DFT results

Q: What does optB88-vdW give for Hf_Sc in Sc2SnAs (R-3m, No. 166) (1/14 substitution)?
A: The DOS within ~0.4 eV of EF is 0.402 states/eV per atom.

Task: estimate the r2SCAN result for the MgAgBi(001) surface (P4/nmm, No. 129) (slab thickness = 13.7 Å).
Answer: average nearest-neighbor distance 2.943 Å, slab thickness between the outermost nuclei 11.03 Å and minimum distance between any two atoms 2.887 Å

Task: estimate the r2SCAN result for Ta9VGe6 (Amm2, No. 38).
Answer: a 5.260 Å, cell parameter along the b axis 13.13 Å and unit-cell edge length c 7.661 Å

Q: What does r2SCAN give for the MnFe3Ni2(110) surface (P4mm, No. 99) (slab thickness = 4.0 Å) (remark: doubtful: this method may have relaxed the cell to another structure than the given one)?
A: The workfunction is 4.44 eV.